{"compound": "YGaAl2N4", "space_group": "Cm", "method": "HSE06 hybrid DFT", "computed smallest direct gap [eV]": 3.939}
{"compound": "LiCu", "space_group": "R-3m", "method": "vdW-DF-cx", "density of states within about 0.2 eV of the Fermi level [states/eV per atom]": 0.324, "mean Fermi velocity [10⁵ m/s]": 9.093}
{"compound": "Ti₃RuNi₂As₃", "space_group": "Amm2", "method": "DFT (PBE)", "volume [Å³ per atom]": 14}
{"compound": "europous carbonate", "space_group": "R3m", "system": "same cell size and shape as BaCO₃", "method": "DFT (PBE)", "net moment [μB per atom]": 1.4}